Q: What does PBEsol give for CdHgBe5S7 (R3m)?
A: The elastic constant C13 is 47.69 GPa, the elastic constant C33 is 194.1 GPa, the elastic constant C44 is 36.00 GPa, the Poisson's ratio (Hill average) is 0.281, the longitudinal speed of sound in a polycrystal is 5.751 km/s and the transverse speed of sound in a polycrystal is 3.175 km/s.

Task: estimate the PBEsol result for Cs3Rb2LiSb2 (R-3m).
Answer: elastic constant C13 2.51 GPa, elastic constant C33 28.95 GPa, elastic constant C44 3.22 GPa, Poisson's ratio (Hill average) 0.292, longitudinal speed of sound in a polycrystal 2.221 km/s and transverse speed of sound in a polycrystal 1.204 km/s

Q: What does PBEsol give for BaCa3O4 (P4/mmm)?
A: The elastic constant C13 is 52.89 GPa, the elastic constant C33 is 177.4 GPa, the elastic constant C44 is 51.99 GPa, the Poisson's ratio (Hill average) is 0.254, the longitudinal speed of sound in a polycrystal is 6.332 km/s and the transverse speed of sound in a polycrystal is 3.634 km/s.

Q: What does PBEsol give for Ti2InAl (#119)?
A: The elastic constant C13 is 50.72 GPa, the elastic constant C33 is 216.7 GPa, the elastic constant C44 is 57.85 GPa, the Drude plasma energy (mean over directions) is 2.244 eV, the Drude plasma energy (in the basal plane) is 2.066 eV and the Drude plasma energy (along c) is 2.562 eV.

Q: What does PBEsol give for BeCd3Se4 (I-42m)?
A: The elastic constant C13 is 49.00 GPa, the elastic constant C33 is 74.15 GPa, the elastic constant C44 is 28.67 GPa, the Poisson's ratio (Hill average) is 0.337, the longitudinal speed of sound in a polycrystal is 3.934 km/s and the transverse speed of sound in a polycrystal is 1.950 km/s.

Task: estimate the r2SCAN result for ZrAuCu (#107).
Answer: elastic constant C13 125.8 GPa, elastic constant C33 235.2 GPa, elastic constant C44 54.12 GPa, Drude plasma energy (mean over directions) 2.068 eV, Drude plasma energy (in the basal plane) 2.283 eV and Drude plasma energy (along c) 1.553 eV

Task: estimate the PBEsol result for V2Re (#164).
Answer: elastic constant C13 217.8 GPa, elastic constant C33 375.9 GPa, elastic constant C44 123.8 GPa, Drude plasma energy (mean over directions) 6.349 eV, Drude plasma energy (in the basal plane) 6.105 eV and Drude plasma energy (along c) 6.810 eV

Task: estimate the PBEsol result for LaZnPO (#166).
Answer: elastic constant C13 55.26 GPa, elastic constant C33 176.3 GPa, elastic constant C44 45.75 GPa, Poisson's ratio (Hill average) 0.277, longitudinal speed of sound in a polycrystal 5.436 km/s and transverse speed of sound in a polycrystal 3.021 km/s

Task: estimate the PBEsol result for CoNiZn2 (#123).
Answer: elastic constant C13 163.5 GPa, elastic constant C33 214.8 GPa, elastic constant C44 137.3 GPa, Poisson's ratio (Hill average) 0.316, longitudinal speed of sound in a polycrystal 5.581 km/s and transverse speed of sound in a polycrystal 2.897 km/s

Task: estimate the PBEsol result for Sr2Pd (#139).
Answer: elastic constant C13 12.16 GPa, elastic constant C33 37.69 GPa, elastic constant C44 10.10 GPa, Poisson's ratio (Hill average) 0.279, longitudinal speed of sound in a polycrystal 2.966 km/s and transverse speed of sound in a polycrystal 1.643 km/s

Q: What does PBEsol give for NbZrCu2 (#99)?
A: The elastic constant C13 is 142.4 GPa, the elastic constant C33 is 195.7 GPa, the elastic constant C44 is 68.44 GPa, the Poisson's ratio (Hill average) is 0.371, the longitudinal speed of sound in a polycrystal is 5.076 km/s and the transverse speed of sound in a polycrystal is 2.298 km/s.

Task: estimate the HISS result for TaIr (#141).
Answer: elastic constant C13 224.2 GPa, elastic constant C33 449.6 GPa, elastic constant C44 130.3 GPa, Poisson's ratio (Hill average) 0.344, longitudinal speed of sound in a polycrystal 4.860 km/s and transverse speed of sound in a polycrystal 2.368 km/s

Task: estimate the LDA result for Cd3ZnS3Se (#160).
Answer: elastic constant C13 47.15 GPa, elastic constant C33 107.2 GPa, elastic constant C44 18.37 GPa, Poisson's ratio (Hill average) 0.357, longitudinal speed of sound in a polycrystal 4.319 km/s and transverse speed of sound in a polycrystal 2.037 km/s

Task: estimate the r2SCAN result for B2PN (#160).
Answer: elastic constant C13 72.38 GPa, elastic constant C33 633.2 GPa, elastic constant C44 192.2 GPa, Poisson's ratio (Hill average) 0.164, Vickers hardness (empirical estimate) 29.40 GPa and longitudinal speed of sound in a polycrystal 12.42 km/s

Task: estimate the PBEsol result for Cd2MnO3 (#186) (remark: not the ground state).
Answer: elastic constant C13 90.48 GPa, elastic constant C33 148.7 GPa, elastic constant C44 14.47 GPa, Poisson's ratio (Hill average) 0.423, longitudinal speed of sound in a polycrystal 4.622 km/s and transverse speed of sound in a polycrystal 1.688 km/s

Q: What does PBEsol give for Sc4Ga3N7 (#160)?
A: The elastic constant C13 is 99.67 GPa, the elastic constant C33 is 442.6 GPa, the elastic constant C44 is 107.3 GPa, the Poisson's ratio (Hill average) is 0.256, the longitudinal speed of sound in a polycrystal is 8.337 km/s and the transverse speed of sound in a polycrystal is 4.774 km/s.